Simulation summary

Compound, Space group, Theory, Main peak of electron energy loss by TDDFT [eV]
cubic WReRuAl, "F4̄3m, cubic", time-dependent r²SCAN, 25.6
tetragonal LiAlSe₂, "I4̄2d, tetragonal", time-dependent r²SCAN, 16.4